DFT results

| Compound | Symmetry | System | Theory | Result | observed |
|---|---|---|---|---|---|
| stannite Cu2HgGeS4 | I-42m | +2% biaxial strain in the (100) plane, other dimensions held | HSE06 hybrid DFT | computed min. direct gap 1.073 eV; E(ε) − E(0) 7.284 meV per atom; mean in-plane stress (negative in compression) 2.766 GPa | unstrained Cu2HgGeS4 (high-temperature orthorhombic, Pmn21): band gap 1.6 eV |
| C₈H₆ClN | P1̄, #2 | - | r2SCANh | computed min. direct gap 4.551 eV | - |
| BaCa3Mg4Bi4H4 | I4mm | - | r2SCAN50 | computed min. direct gap 2.342 eV | - |
| BS | P3̄m1, #164 | - | revPBE0 | computed min. direct gap 5.215 eV | - |